| formula | space group | case | functional | remark | lowest optical-branch frequency at the BZ center (negative for an imaginary mode) [1/cm] |
|---|---|---|---|---|---|
| Dy1 Lu1 O4 | Cm | - | SevenNet-0 (machine-learned potential) | doubtful: it relaxed to a cell whose proportions differ from the given one's by over 8% | 87.87 |
| Bi2 O4 Sr1 | C2/m | +1.5% biaxial strain parallel to (100) | PET-OMAD-S+D3(BJ) (machine-learned potential) | - | 44.03 |